DFT results

* adlayer of cod on Al/Cu-terminated θ-CuAl2(101), 1.41 nm² cell, cod: 1,5-cyclooctadiene: optB88-vdW//rev-vdW-DF2 (remark: not checked against measurements; the surface itself rearranges; a forced packing, past saturation) mean energy of adsorption per adsorbed species at 5.0 nm⁻² (more negative = stronger binding, zero = unbound) 1.70 eV
* 1,3-cyclohexadiene overlayer on rhodium(100), 1.82 nm² cell, chd: 1,3-cyclohexadiene: optB88-vdW//rev-vdW-DF2 (remark: not checked against measurements; a forced packing, past saturation) mean energy of adsorption per adsorbed species at 3.3 nm⁻² (more negative = stronger binding, zero = unbound) -1.59 eV
* CH3 overlayer on RuAl(110) with both Al and Ru exposed, 1.01 nm² surface supercell: rev-vdW-DF2 (remark: not checked against measurements) mean energy of adsorption per adsorbed species at 1.0 nm⁻² (more negative = stronger binding, zero = unbound) -2.20 eV, mean energy of adsorption per adsorbed species at 3.9 nm⁻² (more negative = stronger binding, zero = unbound) -2.24 eV, mean energy of adsorption per adsorbed species at 5.9 nm⁻² (more negative = stronger binding, zero = unbound) -2.13 eV, mean energy of adsorption per adsorbed species at 7.9 nm⁻² (more negative = stronger binding, zero = unbound) -1.97 eV, mean energy of adsorption per adsorbed species at 8.9 nm⁻² (more negative = stronger binding, zero = unbound) -1.90 eV, mean energy of adsorption per adsorbed species at 9.9 nm⁻² (more negative = stronger binding, zero = unbound) -1.78 eV
* an adlayer of cod on Ir(100), 1.86 nm² cell, cod: 1,5-cyclooctadiene: RPBE//rev-vdW-DF2 (remark: not checked against measurements; at best metastable in rev-vdW-DF2; a forced packing, past saturation) mean energy of adsorption per adsorbed species at 4.8 nm⁻² (more negative = stronger binding, zero = unbound) 3.27 eV
* NO overlayer on the Al/Cu-terminated η2-CuAl(001) surface, indexed with b < c < a, 1.23 nm² surface supercell: optB88-vdW//rev-vdW-DF2 (remark: not checked against measurements) mean energy of adsorption per adsorbed species at 0.8 nm⁻² (more negative = stronger binding, zero = unbound) -2.79 eV